First-principles data

## Pca2₁ HfO2 with 6.25% Sc on cation sites, compensated by vacancies on 1.56% of O sites, (111) film, 0% biaxial strain, Hf30Sc2O63 SQS cell, single domain, axis 1 = long axis, axis 3 ∥ P (fluorite reference)
LDA results
remark: not checked against measurements
d33,eff of a clamped film along the film normal: -1.05 pm/V

## polar orthorhombic (Pca21) ZrO2 with Sc on 6.25% of the cation sites and compensating vacancies on 1.56% of the O sites, (111) film at 0% biaxial strain, one quasi-random Zr30Sc2O63 cell, single domain, axis 1 the long one and 3 along the polarization as counted from fluorite
r²SCAN+rVV10 results
remark: not checked against measurements
d33,eff of a clamped film along the film normal: -1.50 pm/V

## V-doped polar orthorhombic (Pca2_1) ZrO2 with V on 12.5% of the cation sites and compensating vacancies on 3.12% of the cation sites, cell and ions relaxed to zero stress, single Zr27V4O64 SQS cell, single-domain state, 1 along the long axis, 3 along P measured from the fluorite phase
r2SCAN results
remark: not checked against measurements
d33,f of a substrate-clamped film along the c axis: -4.30 pm/V

## wurtzite AlN with Ca on 16.7% of the cation sites and Zr on 16.7% of the cation sites, (0001) film at 0% biaxial strain, one quasi-random Al32Ca8Zr8N48 cell, single domain
r²SCAN+rVV10 results
remark: this method missed its lab check
d33,eff of a clamped film along the film normal: 8.17 pm/V